Calculated properties

| Formula | Space group | Case | Theory | Volume [Å³ per atom] |
|---|---|---|---|---|
| ordered Sn₀.₅Ge₀.₂₅Si₀.₂₅ | No. 115 | under biaxial strain of -1.5% in the (001) plane | DFT (PBEsol) | 27.3 |
| ordered InP₀.₆As₀.₄ | No. 8 | +2.4% uniaxial deformation along [010] | DFT (r2SCAN) | 27.1 |